Calculated properties

crystal, space group, functional, ΔEf [eV/atom]
Cs3RbAu4, #164, HSEsol, -0.1
NbCuBe4, #65, r²SCAN, -0.2
CuMnF4, C2/m, r2SCAN+U, -2.4
Li5Te2Br, #160, HSEsol, -1.3
Cu2HfO4, #88, r²SCAN, -2.0
LuCo4In, #216, r²SCAN, -0.1
Rh5Te, #129, GGA-PBE, -0.1
TeI2, P21/c, r2SCAN+rVV10, -0.1